{"formula": "Nb6FeRh", "sg": "#200", "case": "Ru_Rh defect, 1 in 4", "xc": "mBEEF", "remark": "doubtful: the average over energy may be far from the value at the Fermi level itself, and can even change the other way", "DOS within ~0.4 eV of EF [states/eV per atom]": 0.774}
{"formula": "Ba2PdAu6Si", "sg": "R-3m", "case": "neutral Ba vacancy, 30-atom cell", "xc": "PBEsol", "DOS within ~0.4 eV of EF [states/eV per atom]": 0.345}
{"formula": "tin carbide", "sg": "#12", "xc": "SG4", "DOS within ~0.4 eV of EF [states/eV per atom]": 0.279}
{"formula": "ordered PtSe1.8Te0.2", "sg": "#156", "case": "Te_i× defect, 45-atom cell", "xc": "HSE06+D3(BJ)", "DOS within ~0.4 eV of EF [states/eV per atom]": 0.172}
{"formula": "LaGa2", "sg": "#65", "case": "Y_La defect, under -2.4% of biaxial strain in the (11-20) plane, 25% Y", "xc": "LDA", "DOS within ~0.4 eV of EF [states/eV per atom]": 0.557}
{"formula": "zeta′-Au5Sn", "xc": "SG4", "DOS within ~0.4 eV of EF [states/eV per atom]": 0.283}
{"formula": "Hf3PdNiAuAl3", "sg": "P3", "case": "neutral Au-on-Al antisite, 27-atom cell", "xc": "r²SCAN", "DOS within ~0.4 eV of EF [states/eV per atom]": 0.524}
{"formula": "ScZnSn", "sg": "#62", "case": "Vac_Sn× defect, 24-atom cell", "xc": "LDA", "DOS within ~0.4 eV of EF [states/eV per atom]": 0.578}
{"formula": "La3PdAl3Si2", "sg": "#157", "xc": "HISS", "DOS within ~0.4 eV of EF [states/eV per atom]": 0.371}
{"formula": "MnPd6Bi", "sg": "#123", "case": "Pt_Pd defect (next to 2 Bi, 2 Mn and 8 Pd), 1 in 24", "xc": "r2SCAN+rVV10", "DOS within ~0.4 eV of EF [states/eV per atom]": 0.597, "spin polarisation of the electronic states near the Fermi level [%]": -1.89, "cell spin magnetic moment [μB]": 19.75, "maximum atom-resolved spin moment [μB]": 4.327}
{"formula": "trigonal barium disilicide", "sg": "#164", "case": "Ba_Si× defect, 54-atom cell", "xc": "PBEsol", "DOS within ~0.4 eV of EF [states/eV per atom]": 0.393}
{"formula": "ordered SnS1.75Te0.25", "sg": "#6", "case": "In_Sn defect (site 2 of 4), 25% In", "xc": "HSE06+D3(BJ)", "remark": "doubtful: the average over energy may be far from the value at the Fermi level itself, and can even change the other way", "DOS within ~0.4 eV of EF [states/eV per atom]": 0.188}
{"formula": "BaSr2Mg", "sg": "#12", "case": "Ag_Mg defect, 1 in 8", "xc": "PBEsol", "DOS within ~0.4 eV of EF [states/eV per atom]": 1.152}
{"formula": "InGa3N2As2", "sg": "#35", "xc": "r²SCAN", "DOS within ~0.4 eV of EF [states/eV per atom]": 0.106}
{"formula": "tantalum disilicide", "sg": "#153", "case": "Bi_Si defect, 1 in 18", "xc": "r²SCAN", "DOS within ~0.4 eV of EF [states/eV per atom]": 0.284}
{"formula": "LaFeCoB2", "sg": "#119", "case": "Fe_Co× defect, 25-atom cell", "xc": "mBEEF", "DOS within ~0.4 eV of EF [states/eV per atom]": 0.622}
{"formula": "vanadium(III) fluoride", "sg": "#221", "case": "F_i× defect, 32-atom cell", "xc": "PBEsol", "DOS within ~0.4 eV of EF [states/eV per atom]": 0.701, "spin polarisation of the electronic states near the Fermi level [%]": 91.04, "cell spin magnetic moment [μB]": 15, "maximum atom-resolved spin moment [μB]": 1.536}
{"formula": "BaMnNiP2", "sg": "#119", "xc": "SOGGA", "DOS within ~0.4 eV of EF [states/eV per atom]": 0.647}
{"formula": "WTi2Si2C5", "sg": "#160", "case": "N_C defect (site 5 of 5), 20% N", "xc": "HSE06", "DOS within ~0.4 eV of EF [states/eV per atom]": 0.197}
{"formula": "Nb2Mo3S7Se3", "sg": "Cm", "xc": "rVV10", "DOS within ~0.4 eV of EF [states/eV per atom]": 0.302}
{"formula": "ZrTaCSn", "sg": "#164", "case": "N_C defect (next to 6 Zr), 1 in 8", "xc": "HSE06", "DOS within ~0.4 eV of EF [states/eV per atom]": 0.328}
{"formula": "TaW3Mo4", "sg": "#47", "case": "Vac_Mo× defect (next to 8 W), 32-atom cell", "xc": "HSE06", "DOS within ~0.4 eV of EF [states/eV per atom]": 0.398}
{"formula": "MgZr2In", "sg": "#123", "xc": "r²SCAN", "DOS within ~0.4 eV of EF [states/eV per atom]": 0.779}
{"formula": "Pd3PtTe6", "sg": "#8", "xc": "PBEsol", "DOS within ~0.4 eV of EF [states/eV per atom]": 0.423, "enthalpy of mixing ΔH_mix from the R-3m end members Pt2Te3 and Pd2Te3 [meV/atom]": 11.49}